| compound | system | method | computed pre-reaction bandgap of the thin slab with surface states included [eV] | E_HOMO − E_vac of the slab before the reaction step [eV] | lowest unoccupied energy level of the starting slab with respect to vacuum [eV] | computed thin-slab band gap including surface states at the transition state [eV] | computed HOMO–LUMO gap of the thin slab after reaction (including surface states, any gaseous by-product removed) [eV] | vacuum-referenced highest occupied level of the reacted slab once any volatile product has desorbed [eV] |
|---|---|---|---|---|---|---|---|---|
| α-cristobalite SiO2(101) with a single-silanol surface concentration of 4.9 × 10¹⁴ cm⁻² | reaction O-H* + SiH2Me2 → O-SiHMe2* + H2 (first ligand exchange), simulation box cross-sectional area: 1.63 nm2 | HSE06-D3(BJ)//r2SCAN+rVV10 | 7.75 | -9.19 | -1.44 | 6.59 | 7.08 | -8.32 |